{"formula": "NiPdGe2", "sg": "P21/c", "case": "under biaxial strain of +1.5% in the (001) plane", "xc": "DFT-PBE", "length of lattice vector a [Å]": 7.160, "unit-cell edge length b [Å]": 5.690, "c [Å]": 7.047, "ρ [g cm⁻³]": 8.346, "average nearest-neighbor distance [Å]": 2.446, "shortest bond length from Ni to its first coordination sphere [Å]": 2.413}
{"formula": "sodium ferrite", "sg": "C2/m", "xc": "DFT-PBE", "length of lattice vector a [Å]": 5.374, "unit-cell edge length b [Å]": 3.013, "c [Å]": 5.664, "ρ [g cm⁻³]": 4.237, "average nearest-neighbor distance [Å]": 2.129, "lattice parameter β (conventional cell) [deg]": 108.7, "observed": "NaFeO2 (phase not stated): density = 4.05 g/cm³"}